Computed values

Compound & Space group & Functional & Remark & Result & experiment \\
\hline
defect chalcopyrite ZnIn2Se4 & - & the RPA on formation and cohesion (on r2SCAN's orbitals) & - & RPA formation energy -0.75 eV per atom; RPA cohesive energy 2.97 eV per atom & - \\
KReO4 & I4_1/a, No. 88 & the RPA on formation and cohesion (on r2SCAN's orbitals) & - & RPA formation energy -1.96 eV per atom & formation enthalpy -264.02 kcal/mol (298 K) \\
rock-salt BaTe & Fm-3m, No. 225 & the RPA on formation and cohesion (on r2SCAN's orbitals) & - & RPA formation energy -2.10 eV per atom; RPA cohesive energy 4.11 eV per atom & formation enthalpy -269.6 kJ/mol, cohesive energy 707 kJ/mol (heats of formation) \\
crystalline pyrazine (C4H4N2) & - & the RPA on formation and cohesion (on r2SCAN's orbitals) & - & RPA formation energy 0.11 eV per atom; RPA cohesive energy 4.61 eV per atom & - \\
Sc2IrIn8 & P4/mmm, No. 123 & the RPA on formation and cohesion (on r2SCAN's orbitals) & from fcc In & RPA formation energy -0.33 eV per atom & - \\
SbAsSe3 & P2_1/c, No. 14 & the RPA on formation and cohesion (on r2SCAN's orbitals) & - & RPA formation energy -0.19 eV per atom; RPA cohesive energy 2.73 eV per atom & - \\
rhombohedral In2O3 & - & the RPA on formation and cohesion (on r2SCAN's orbitals) & from fcc In & RPA formation energy -1.85 eV per atom & formation enthalpy -925.92 kJ/mol (α, 298 K) \\
B1 YTe & - & the RPA on formation and cohesion (on r2SCAN's orbitals) & - & RPA formation energy -1.52 eV per atom; RPA cohesive energy 4.76 eV per atom & - \\